crystal	system	theory	remark	initial-state contribution to the mean oxygen 1s binding-energy shift from the same atoms in the absence of the defect [eV]
amorphous In-Ga-Zn-O (In:Ga:Zn = 5:1:3)	21 O atoms (those within 4 Å of the defect) at an O vacancy with one H 3.8 Å away (charge -1; as H on metal; the missing O was bonded to 1 Ga and 2 Zn; the metals nearest to the vacant site are In at 1.6 Å, In at 1.8 Å, Zn at 1.9 Å, Zn at 3.5 Å and In at 3.6 Å)	DFT (r2SCAN)	not checked against measurements; a learned potential made the glass; it may ionize in a larger cell; metals trap two of the electrons, and in HSE06 such forms are almost never as stable as charge +1; without the cell's charged background, about 0.2 eV higher per unit of positive charge	-0.12
amorphous In-Ga-Zn-O (In:Ga:Zn = 3:2:1)	13 non-hydroxyl O atoms (those within 4 Å of the defect) at interstitial H (charge -1; as a hydroxyl; nearest metals Ga at 2.4 Å, In at 2.7 Å, Ga at 2.8 Å, Ga at 3.0 Å and Ga at 3.0 Å)	DFT (r2SCAN)	not checked against measurements; a learned potential made the glass; metals trap two of the electrons, and in HSE06 such forms are almost never as stable as charge +1; without the cell's charged background, about 0.2 eV higher per unit of positive charge	-0.07